With vdW-DF-C09, we obtain for YIrAl (P$\bar{6}$2m) a volume of 18.8 Å^3/atom.

With PBEsol, we obtain for ScAlPAs (R3m) a hole effective mass m$_{h}$* harmonically averaged over directions of 0.383 m0, a Voigt–Reuss–Hill shear modulus of 8.85 GPa, an aggregate Young's modulus Y (VRH) of 25.45 GPa, a C$_{11}$ of 98.09 GPa and a C$_{12}$ of 51.26 GPa.

Calculations on MgIn$_{8}$ (I4/mmm) with r2SCAN yield a volume of 25.5 Å^3/atom.

With HSE12, we obtain for Ca$_{2}$SrO$_{3}$ (P$\bar{3}$m1) a calculated band-gap energy of 5.47 eV.

With MACE-MPA-0 (machine-learned potential), we obtain for LaHgAsO (P4/nmm) a volume of 20.4 Å^3/atom.

With MACE-MPA-0 (machine-learned potential), we obtain for MgCd$_{3}$S$_{3}$Te (Pmn2$_{1}$) a lowest zone-centre optic mode frequency (negative when imaginary) of 35.44 cm-1.

With LDA, we obtain for Ba$_{2}$Ag (I4/mmm) (remark: doubtful: it includes the strain energy of another functional's geometry) an E$_{f}$ of -0.12 eV atom⁻¹.

With PET-OMAD-S (machine-learned potential), we obtain for GaSb (C2/m) a volume of 28.8 Å^3/atom.